Simulation summary

1. Li3AlF6 (space group Pna21), Vac_F center, Wyck. 4a, frac. coords. 0.03 0.1 0.64: DD-RSH-CAM transition level above valence band (+1/0) 11.16 eV, transition level below conduction band (+1/0) 4.40 eV, transition level above valence band (0/-1) 11.84 eV, transition level below conduction band (0/-1) 3.72 eV
2. C2H4CuN8O2 (10-1) (space group P-1), top layer H, then N, from the bulk band edges: r2SCAN+rVV10 electron affinity 5.15 eV
3. cotunnite-type CaF2 (011), top layer F, then F and Ca: r²SCAN surface energy 0.66 J/m2 [expt.: CaF2 (fluorite, Fm-3m): surface energy 0.45 J/m² (controlled cleavage)]
4. Ba3BPS7 (space group Pnma), Vac_B (q = 0) center, in the boron-rich limit: r2SCAN+rVV10 formation energy 3.08 eV
5. FeAsO4 (space group P-1), interchange of one As atom and one Fe atom, charge: 0: r2SCAN+U energy to exchange two nearby atoms 2.84 eV
6. GaN (space group P63mc), Li migration by the interstitial mechanism, wurtzite, charge +1: HSE migration barrier (along [0 0 1]) 1.18 eV
7. KCu4AsS4 (space group P21), F on S's site, site 2a at 0.34 0.44 0.95: HSE transition level above valence band (+1/0) 0.89 eV, transition level below conduction band (+1/0) 1.35 eV, transition level above valence band (0/-1) 1.17 eV, transition level below conduction band (0/-1) 1.08 eV
8. Ca2Sb2S5 (space group P21/c), Sn_Sb center, at (0.12, 0.74, 0.57), Wyckoff 4e, for the growth condition that minimizes the defect's E_f: r2SCAN+rVV10 with HSE06 band edges formation energy with Fermi level at valence band top (charge +1) 0.54 eV, formation energy with Fermi level at valence band top (charge 0) 0.73 eV, formation energy with Fermi level at valence band top (charge -1) 1.41 eV
9. HoAu (space group Pm-3m), (110) surface, ending in HoAu over HoAu: r²SCAN tensile surface stress averaged over directions 1.8 N/m
10. GdH2Br (space group R-3m): r2SCAN+rVV10 magnetic moment 0.00 μB/atom
11. Sc8CO3N3 (10-11) (space group R-3m), top layer half a layer of O2N, then 4 Sc: r²SCAN work function 4.58 eV
12. MgCuP (space group Pnma), (100) surface, ending in Mg over Cu, from the bulk band edges: HSE ionization potential 2.73 eV